Computed values

We ran PET-OMat-S (machine-learned potential) on Pb₂Au₂ScCa in No. 164 and found that its cell volume per atom is 24.8 Å^3/atom. We ran optB88-vdW on aluminum nitride in No. 216 (+2% equibiaxial strain in (001)) and found that its strain energy is 6.766 meV atom⁻¹ and its average in-plane normal stress (+ tensile, − compressive) is 4.870 GPa. When Rb2AgAuTe2 in P-6m2 (on the lattice of K2AgAuTe2) is calculated with r2SCAN meta-GGA, the lowest optical phonon frequency at Γ (imaginary shown as negative) is 40.62 cm-1. We ran r2SCAN meta-GGA on Li6S2Se in I4/mmm (-0.75% biaxial strain in the (001) plane) and found that its static k value is 7.3. We ran HSE06 hybrid DFT on VMoSi4 in C2/m and found that its E_f is -0.50 eV per atom. When VNa₂KO₄ in No. 121 (at 7.5 GPa) is calculated with DFT (PBEsol), the lowest optical phonon frequency at Γ (imaginary shown as negative) is 142.2 cm-1. When PbSn₂Pd₆Ca₃ in No. 12 is calculated with HSE06 hybrid DFT, the calculated electronic band gap is 0.00 eV. We ran HSE06 hybrid DFT on V₂Ta₂CN in No. 156 and found that its cell volume per atom is 12.0 Å^3/atom. We ran r2SCAN meta-GGA on Cd₂Hg₂Se₃Te in No. 115 (remark: without LO-TO splitting) and found that its highest optical phonon frequency at Γ is 175 cm-1. We ran PET-MAD-S 1.6 (machine-learned potential) on Sn₂Cu₂Sr in No. 12 (+1% [001] uniaxial strain) and found that its strain energy is 0.668 meV atom⁻¹ and its tension-positive uniaxial stress is 0.947 GPa. When BiInRb₂I₆ in No. 146 (at 4 GPa) is calculated with r2SCAN meta-GGA, the lowest optical phonon frequency at Γ (imaginary shown as negative) is 18.87 cm-1. We ran DFT-LDA on BaSr2Sb2 in P-3m1 and found that its cell volume per atom is 37.7 Å^3/atom. When Ca₂SbN₃ in No. 15 is calculated with PET-OMat-S+D3(BJ) (machine-learned potential), the E_f is -0.69 eV per atom. When MgLiP in No. 166 is calculated with PBEsol+D3(BJ) (remark: without LO-TO splitting), the highest optical phonon frequency at Γ is 403 cm-1. We ran DFT (PBEsol) on Pt₃B in No. 182 and found that its lowest optical phonon frequency at Γ (imaginary shown as negative) is 46.17 cm-1. We ran PET-MAD-S 1.6 (machine-learned potential) on InGa₃As₂Bi₂ in No. 38 and found that its bulk elastic modulus is 48 GPa. When ZnAu₂SiSe₄ in No. 82 is calculated with r2SCAN meta-GGA (remark: doubtful: the gap is so narrow that the bands may be inverted), the electron effective mass is 0.05 m₀. When ReCs₃O₄ in No. 121 is calculated with DFT (PBEsol) (remark: doubtful: two programs disagree under PBEsol), the birefringence Δn (ne − no) is -0.045. When ZnCd₂Se₂Te in No. 119 is calculated with r2SCAN meta-GGA, the electron effective mass is 0.10 m₀. When infinite-layer CuSrO₂ in No. 123 (+2.25% shear deformation between [110] and [001]) is calculated with vdW-DF-cx, the lowest optical phonon frequency at Γ (imaginary shown as negative) is 142.5 cm-1. We ran AM05 on B₂PBi in No. 160 and found that its E_f is 0.41 eV per atom. When Zr₂CN in No. 51 is calculated with DFT-LDA, the mean density of states in a window of roughly ±0.2 eV centred on EF is 0.393 states/eV per atom. When Zn6S5Se in P3m1 is calculated with Stillinger-Weber (force field), the cell volume per atom is 20.3 Å^3/atom. We ran PBEsol+SOC on In₂NiCo in No. 123 and found that its magnetic moment is 0.19 μB/atom.